DFT results

1. Ba2ScO3Cl (P4/nmm): r2SCAN electrons per atom (filled shells, Cl 3p) 5.8, band centre from the valence band top (filled shells, Cl 3p) -2.72 eV
2. BaAu7Ge2 (Cmmm): r2SCAN electrons per atom (filled shells, Ge 4p) 3.2, band centre from the Fermi level (filled shells, Ge 4p) -3.75 eV
3. PrCo₃Ga₂ (P6/mmm, no. 191): r2SCAN electrons per atom (filled shells, Pr 5d) 2.4, band centre from the Fermi level (filled shells, Pr 5d) -2.74 eV, electrons per atom (filled shells, Co 3d) 7.8, band centre from the Fermi level (filled shells, Co 3d) -2.29 eV, electrons per atom (filled shells, Ga 4s) 1.2, band centre from the Fermi level (filled shells, Ga 4s) -7.21 eV
4. Pd₈Au₂Al (C2/m, no. 12): r2SCAN electrons per atom (filled shells, Pd 4d) 9.3, band centre from the Fermi level (filled shells, Pd 4d) -2.46 eV, electrons per atom (filled shells, Au 5d) 9.7, band centre from the Fermi level (filled shells, Au 5d) -4.04 eV, electrons per atom (filled shells, Al 3p) 1.9, band centre from the Fermi level (filled shells, Al 3p) -3.85 eV
5. Sc4HfZr3N8 (R-3m): r2SCAN electrons per atom (filled shells, Sc 3d) 1.5, band centre from the Fermi level (filled shells, Sc 3d) -4.03 eV, electrons per atom (filled shells, Hf 5d) 2.2, band centre from the Fermi level (filled shells, Hf 5d) -4.72 eV, electrons per atom (filled shells, Zr 4d) 2.3, band centre from the Fermi level (filled shells, Zr 4d) -4.44 eV
6. La₄Fe (Fdd2, no. 43): r2SCAN electrons per atom (filled shells, La 5d) 2.2, band centre from the Fermi level (filled shells, La 5d) -1.33 eV, electrons per atom (filled shells, La 4f) 0.2, band centre from the Fermi level (filled shells, La 4f) -1.41 eV, electrons per atom (filled shells, Fe 3d) 7.0, band centre from the Fermi level (filled shells, Fe 3d) -1.95 eV
7. LaCoAl (Pbcm, no. 57): r2SCAN electrons per atom (filled shells, La 5d) 2.4, band centre from the Fermi level (filled shells, La 5d) -1.95 eV, electrons per atom (filled shells, La 4f) 0.2, band centre from the Fermi level (filled shells, La 4f) -1.26 eV, electrons per atom (filled shells, Co 3d) 7.9, band centre from the Fermi level (filled shells, Co 3d) -1.56 eV
8. Ba₅MgAg₄ (P4/mmm, no. 123): r2SCAN electrons per atom (filled shells, Ba 5p) 6.0, band centre from the Fermi level (filled shells, Ba 5p) -14.37 eV, electrons per atom (filled shells, Ag 4d) 9.9, band centre from the Fermi level (filled shells, Ag 4d) -4.87 eV
9. Sr₂Mo₂N₅ (Pmm2, no. 25): r2SCAN electrons per atom (filled shells, Mo 4d) 4.0, band centre from the Fermi level (filled shells, Mo 4d) -5.05 eV, electrons per atom (filled shells, N 2p) 4.2, band centre from the Fermi level (filled shells, N 2p) -4.01 eV
10. K2BaCeF8 (I-4m2): r2SCAN electrons per atom (filled shells, K 3p) 6.0, band centre from the valence band top (filled shells, K 3p) -9.00 eV, electrons per atom (filled shells, Ba 5p) 5.9, band centre from the valence band top (filled shells, Ba 5p) -8.22 eV, electrons per atom (filled shells, Ce 5d) 1.1, band centre from the valence band top (filled shells, Ce 5d) -2.02 eV
11. C₂₆H₂₆Br₂O₂P₂ (P-1, no. 2): r²SCAN+rVV10 electrons per atom (filled shells, C 2p) 2.9, band centre from the valence band top (filled shells, C 2p) -4.59 eV, electrons per atom (filled shells, H 1s) 0.7, band centre from the valence band top (filled shells, H 1s) -5.69 eV, electrons per atom (filled shells, P 3p) 1.8, band centre from the valence band top (filled shells, P 3p) -6.13 eV
12. Tl₂BaCdF₆ (P2₁/c, no. 14): r2SCAN electrons per atom (filled shells, Tl 6s) 1.9, band centre from the valence band top (filled shells, Tl 6s) -2.10 eV, electrons per atom (filled shells, Tl 6p) 0.5, band centre from the valence band top (filled shells, Tl 6p) -2.36 eV, electrons per atom (filled shells, Ba 5p) 5.9, band centre from the valence band top (filled shells, Ba 5p) -9.86 eV
13. Gd₂VZnAs₂O₂ (P-4m2, no. 115): r2SCAN electrons per atom (filled shells, Zn 3d) 10, band centre from the Fermi level (filled shells, Zn 3d) -8.06 eV, electrons per atom (filled shells, As 4s) 1.7, band centre from the Fermi level (filled shells, As 4s) -11.62 eV, electrons per atom (filled shells, As 4p) 4.2, band centre from the Fermi level (filled shells, As 4p) -3.41 eV
14. CuAuGa (I4mm, no. 107): r2SCAN electrons per atom (filled shells, Cu 3d) 9.8, band centre from the Fermi level (filled shells, Cu 3d) -2.96 eV, electrons per atom (filled shells, Au 5d) 9.6, band centre from the Fermi level (filled shells, Au 5d) -5.35 eV, electrons per atom (filled shells, Ga 4s) 1.4, band centre from the Fermi level (filled shells, Ga 4s) -6.66 eV
15. Mg₈GaSn₂ (C2/m, no. 12): r2SCAN electrons per atom (filled shells, Ga 4s) 1.6, band centre from the Fermi level (filled shells, Ga 4s) -6.76 eV, electrons per atom (filled shells, Ga 4p) 3.9, band centre from the Fermi level (filled shells, Ga 4p) -2.77 eV, electrons per atom (filled shells, Sn 5s) 1.8, band centre from the Fermi level (filled shells, Sn 5s) -8.00 eV
16. NaPaSe₂ (R-3m, no. 166): r²SCAN+rVV10 electrons per atom (filled shells, Pa 6d) 2.6, electrons per atom (filled shells, Pa 5f) 1.8, band centre from the Fermi level (filled shells, Pa 5f) -1.02 eV, electrons per atom (filled shells, Se 4p) 4.6, band centre from the Fermi level (filled shells, Se 4p) -3.88 eV
17. TiMoGa (I4/mmm, no. 139): r2SCAN electrons per atom (filled shells, Ti 3d) 2.8, band centre from the Fermi level (filled shells, Ti 3d) -1.37 eV, electrons per atom (filled shells, Mo 4d) 5.3, band centre from the Fermi level (filled shells, Mo 4d) -2.60 eV, electrons per atom (filled shells, Ga 4s) 1.2, band centre from the Fermi level (filled shells, Ga 4s) -6.82 eV
18. Ba₃SbBO₃ (P6₃/mmc, no. 194): r²SCAN+rVV10 electrons per atom (filled shells, B 2p) 1.0, band centre from the valence band top (filled shells, B 2p) -5.65 eV, electrons per atom (filled shells, O 2p) 5.1, band centre from the valence band top (filled shells, O 2p) -4.12 eV
19. TlBiP₂Se₆ (P2₁/c, no. 14): r²SCAN+rVV10 electrons per atom (filled shells, P 3p) 3.0, electrons per atom (filled shells, Se 4p) 4.4, band centre from the valence band top (filled shells, Se 4p) -2.37 eV
20. KNO₂ (P2₁/c, no. 14): r2SCAN electrons per atom (filled shells, K 3p) 6.0, band centre from the valence band top (filled shells, K 3p) -12.09 eV, electrons per atom (filled shells, N 2p) 2.5, band centre from the valence band top (filled shells, N 2p) -5.90 eV, electrons per atom (filled shells, O 2p) 4.5, band centre from the valence band top (filled shells, O 2p) -3.60 eV
21. La₄AuIn (P2₁/m, no. 11): r2SCAN electrons per atom (filled shells, La 5d) 2.2, band centre from the Fermi level (filled shells, La 5d) -1.33 eV, electrons per atom (filled shells, La 4f) 0.1, band centre from the Fermi level (filled shells, La 4f) -1.11 eV, electrons per atom (filled shells, Au 5d) 9.5, band centre from the Fermi level (filled shells, Au 5d) -4.86 eV
22. Ag2TeS (P1): r²SCAN+rVV10 electrons per atom (filled shells, Ag 4d) 9.8, band centre from the valence band top (filled shells, Ag 4d) -4.19 eV, electrons per atom (filled shells, Te 5s) 1.9, band centre from the valence band top (filled shells, Te 5s) -11.47 eV, electrons per atom (filled shells, Te 5p) 4.2, band centre from the valence band top (filled shells, Te 5p) -3.26 eV
23. SrRh₂IrGa₄ (R-3m, no. 166): r2SCAN electrons per atom (filled shells, Ga 4p) 2.2, band centre from the Fermi level (filled shells, Ga 4p) -3.58 eV
24. Rb₂ZnPd₃F₁₂ (C2/m, no. 12): r2SCAN electrons per atom (filled shells, F 2p) 5.6, band centre from the Fermi level (filled shells, F 2p) -4.51 eV